First-principles data

Crystal & Space group & Case & Theory & Remark & Result & experiment \\
\hline
Au$_8$Ag$_3$(100) & C2/m & film thickness 4.4 Å & r2SCAN & - & surface energy γ 1.10 J m⁻² & - \\
MgCd5Te6 & P-4m2 & neutral Cd vacancy (site 2 of 3), 24-atom cell & PBEsol & doubtful & total spin moment m$_s$ of the cell 0.296 μ_B; largest local spin magnetic moment μ$_{spin}$ 0.046 μ_B & - \\
Cu$_3$Si$_2$(10$\bar{1}$1) & R$\bar{3}$m & film thickness 9.3 Å & HISS & - & computed energy band gap 0.00 eV & - \\
layered perovskite Sr2RuO4 & I4/mmm & - & PBEsol+DMFT & - & largest lasting magnetic moment of any d shell in the paramagnetic regime 0.849 μ_B; largest instantaneous d-shell magnetic moment 1.735 μ_B; quasiparticle mass enhancement 1.938 & - \\
NbCl$_4$ & C2/m & - & HSE06+D3(BJ) & doubtful: it includes the strain energy of another functional's geometry & ΔH$_f$ -1.43 eV per atom & formation enthalpy -694.5 kJ/mol, or -1.44 eV/atom (298 K) \\
Tl$_2$HgSiSe$_4$(001) & I$\bar{4}$2m & film thickness 13.4 Å & LDA & doubtful: it includes the strain energy of another functional's geometry & surface energy γ 0.76 J m⁻² & - \\
Ba$_2$V$_3$O$_9$ & P2$_1$ & substitutional La impurity at the Ba site (10-fold site), site fraction 1/4 & r2SCAN & - & a-axis length 8.355 Å; lattice parameter b 5.788 Å; lattice constant c 9.203 Å; average bond length at the dopant site (10 nearest neighbors) 2.713 Å; lattice volume change on a per-atom basis -2.823 % & - \\
CdS & P42/mnm & (100) surface, 10.6 Å film & HSE06 & - & ⟨d$_{NN}$⟩ 2.480 Å; extent of the slab's atomic coordinates along the surface normal 8.334 Å; min. internuclear distance 2.422 Å & - \\